DFT results

- LiRu3O8 (P21/c): r²SCAN shifted to the HSE06 gap refractive index at long wavelengths 3.61, electronic permittivity 13.0, refractive index at 589 nm 4.95, birefringence at long wavelengths 0.551, birefringence at 589 nm 0.674, onset of direct absorption at 1 per μm 1.56 eV
- monoclinic C4H7Cl3O (P21/c): r²SCAN+rVV10 calculated band gap 3.77 eV
- TiNb2Sb (Ama2): DFT-r2SCAN mean Bader charge (Ti) 1.01 e, mean Bader charge (Nb) 0.16 e, mean Bader charge (Sb) -1.34 e
- monoclinic Pd2Ag3Au6 (C2/m): DFT-r2SCAN reflectance (450 nm) 50 %, reflectance (550 nm) 57 %, reflectance (633 nm) 64 %, reflectance (650 nm) 66 %